First-principles data

| Crystal | Space group | Theory | Result |
|---|---|---|---|
| monoclinic La-Ir-Au-Ga compound La2IrAuGa | No. 11 | DFT-r2SCAN | states at Fermi level with spin-orbit coupling 0.76 per eV per atom |
| tetragonal Mg-Au-Ga compound Mg2Au2Ga | No. 127 | DFT-r2SCAN | states at Fermi level with spin-orbit coupling 0.28 per eV per atom |
| rhombohedral Hf-Rh-Zn compound HfRh4Zn3 | No. 166 | DFT-r2SCAN | states at Fermi level with spin-orbit coupling 0.40 per eV per atom; cohesive energy with spin-orbit coupling 4.62 eV/atom |
| cubic Ca-Pd-Sn compound CaPd4Sn12 | No. 204 | DFT-r2SCAN | states at Fermi level with spin-orbit coupling 0.46 per eV per atom |
| hexagonal Y-Au-Ga compound YAuGa | No. 194 | DFT-r2SCAN | states at Fermi level with spin-orbit coupling 0.40 per eV per atom |
| tetragonal yttrium platinum boride (YPt3B) | No. 99 | DFT-r2SCAN | states at Fermi level with spin-orbit coupling 0.17 per eV per atom; cohesive energy with spin-orbit coupling 6.11 eV/atom |
| cubic Ag6Cu6Sb4TeSe12 | No. 217 | r2SCAN+rVV10 | states at Fermi level with spin-orbit coupling 0.74 per eV per atom |
| tetragonal Ca-Au-Zn compound Ca4AuZn2 | No. 139 | DFT-r2SCAN | states at Fermi level with spin-orbit coupling 0.58 per eV per atom |
| orthorhombic Zr-Ir-Ga compound ZrIrGa | No. 62 | DFT-r2SCAN | states at Fermi level with spin-orbit coupling 0.50 per eV per atom |
| triclinic rhodium iridium selenide (RhIrSe6) | No. 2 | DFT-r2SCAN | states at Fermi level with spin-orbit coupling 0.014 per eV per atom |
| trigonal Pd-Pt-Cu compound PdPt7Cu4 | No. 164 | DFT-r2SCAN | states at Fermi level with spin-orbit coupling 0.90 per eV per atom |
| trigonal tantalum niobium gallium carbide (TaNbGaC) | No. 164 | DFT-r2SCAN | states at Fermi level with spin-orbit coupling 0.41 per eV per atom |
| tetragonal Y-Hf-Ga compound YHf2Ga9 | No. 123 | DFT-r2SCAN | states at Fermi level with spin-orbit coupling 0.30 per eV per atom |
| orthorhombic Sc-Hf-Rh compound Sc3HfRh2 | No. 26 | DFT-r2SCAN | states at Fermi level with spin-orbit coupling 0.87 per eV per atom; cohesive energy with spin-orbit coupling 5.43 eV/atom |
| tetragonal hafnium cobalt silicide (HfCoSi) | No. 129 | DFT-r2SCAN | states at Fermi level with spin-orbit coupling 0.70 per eV per atom; cohesive energy with spin-orbit coupling 5.87 eV/atom |
| tetragonal yttrium gold silicide (Y2AuSi2) | No. 127 | DFT-r2SCAN | states at Fermi level with spin-orbit coupling 0.46 per eV per atom |
| hexagonal Hf-Fe-Sn compound HfFe6Sn6 | No. 191 | DFT-r2SCAN | states at Fermi level with spin-orbit coupling 0.25 per eV per atom |
| rhombohedral Rh-Cu-Sn compound Rh2CuSn4 | No. 166 | DFT-r2SCAN | states at Fermi level with spin-orbit coupling 0.38 per eV per atom |
| tetragonal La-In-Bi compound La2InBi4 | No. 115 | r2SCAN+rVV10 | states at Fermi level with spin-orbit coupling 0.35 per eV per atom |
| orthorhombic thallium lead neptunium oxide (TlPb2NpO8) | No. 65 | DFT-r2SCAN | states at Fermi level with spin-orbit coupling 0.16 per eV per atom |
| rhombohedral thallium manganese vanadium sulfide (Tl3Mn3VS8) | No. 166 | DFT-r2SCAN | states at Fermi level with spin-orbit coupling 0.37 per eV per atom |
| monoclinic indium tin selenide (In2SnSe4) | No. 12 | r2SCAN+rVV10 | states at Fermi level with spin-orbit coupling 0.04 per eV per atom |
| hexagonal Ca-Ir-Sn compound CaIr3Sn2 | No. 191 | DFT-r2SCAN | states at Fermi level with spin-orbit coupling 0.45 per eV per atom |
| monoclinic thallium nickel sulfide (TlNiS) | No. 14 | r2SCAN+rVV10 | states at Fermi level with spin-orbit coupling 0.06 per eV per atom |